Computed values

## Hf2SnN (space group P6_3/mmc, No. 194), cell parameters taken from Ti2SnN
HSE12s results
calculated band gap E_g: 0.0 eV

## K4H3F (space group I4/mmm, No. 139), under 6 GPa
r2SCAN results
static dielectric constant ε_0: 5

## CdZn2HgSe3Te (space group Cm)
evGW@r2SCAN results
calculated band gap E_g: 1.0 eV

## BaGaBi (space group P3m1, No. 156)
PBEsol results
C33: 44.78 GPa
C44: 29.42 GPa
Hill-averaged Poisson ratio: 0.271
aggregate compressional wave velocity V_P: 2.954 km/s
aggregate shear-wave velocity V_S: 1.655 km/s
Debye characteristic temperature from elastic data: 171.7 K

## Sn2SiGe4C (space group Cm, No. 8)
MS2 results
remark: doubtful: it includes the strain energy of another functional's geometry
E_mix (ref. Sn2Si5C and Sn2Ge5C, both Cmm2): -13.64 meV atom⁻¹

## ZrNb (space group P4/nmm, No. 129)
HSE06 results
calculated band gap E_g: 0.0 eV

## ordered Cd0.5Zn0.5AlInO4 (space group Cm, No. 8)
LDA results
V/N: 11 A^3/atom

## NbIr3 (space group Pm-3m), +3% uniaxial strain along [111]
optB88-vdW results
remark: without LO-TO splitting
highest Γ-point phonon frequency: 175 1/cm